DFT results

NH adsorbed on the Mo(110) surface with 7.1 preadsorbed NH per nm², 1.12 nm² cell; rev-vdW-DF2 (remark: the layer rearranges into a higher form than its reference, and a lower one may exist; the layer has a lower arrangement that the search missed; the search may have missed a lower arrangement of the layer); nearest surface Mo distance from adsorbate N 2.08 Å; intramolecular N–H bond length of the adsorbed species 1.03 Å